Simulation summary

Within LAK, delta′-Al3Li (space group Pm-3m, no. 221) (at the r2SCAN equilibrium geometry) is found to have a ρ₀ × λ, isotropic constant electron mean free path of 8.34 ×10⁻¹⁶ Ω m².